First-principles data

the surface reaction Ru(C2H5)* + O* ⟶ Ru(C2H4)* + OH* on the Ru(10-15) slab was studied in rev-vdW-DF2 (remark: this method puts whole depositions too far uphill), where its reaction energy with each species adsorbed separately equals 0.01 eV. The reaction Ru(tmm)(CO)3 → Ru(tmm)(CO)2* + CO* (Ru(tmm)(CO)3 = tricarbonyl(trimethylenemethane)ruthenium) at a full inhibitor layer of 3-hexyne (bound by hexyne → C6H9* + ½ H2; 3.3 per nm²) on clean molybdenum (110) surface (slab cell with a surface area of 1.54 nm²) was studied in rev-vdW-DF2//r2SCAN+rVV10 (remark: not checked against measurements), where its energy change of reaction from isolated reactants to adsorbed products equals -0.26 eV.